First-principles data

r2SCAN+rVV10 predicts that wurtzite AlN:Zn (18.8% of cation sites) with compensating N vacancies (6.25% of N sites) (stress-free, one quasi-random Al39Zn9N45 cell) has an effective coordination number (ECN) of Al of 3.9, a mean Al bond length of 1.883 Å, an effective coordination number (ECN) of Zn of 3.2, a mean Zn bond length of 1.969 Å, an effective coordination number (ECN) of N of 4.0 and a mean N bond length of 1.895 Å.
B2GP-PLYP-D3(BJ)//ωB97X-D3(BJ) gives the gas-phase dissociation SnBr3I → SnBr3 + I (remark: not checked against measurements) an energy required to break the bond at T = 0 K of 2.37 eV.
r²SCAN gives off-center O on Ni's site in NiSi [Pnma, orthorhombic] a relaxation volume in a 192-site supercell of 1.6 Å^3, a shortest defect–Si distance of 1.73 Å, a displacement of the O defect atom from its site center of 1.16 Å and a Bader net charge of the oxygen atom forming the defect of -1.78 e.
rev-vdW-DF2 predicts that atomic F adsorbed on Si-terminated C54-TiSi2(111) has a change in zero-point vibrational energy (ZPVE) upon adsorption of 0.05 eV, a sum of net atomic Bader charges over the adsorbate of -0.87 e, an adsorbate-induced work function change, one adsorbate per 1.36 nm² of 0.27 eV and an upper end of the adsorbate's harmonic vibrational spectrum of 590 1/cm.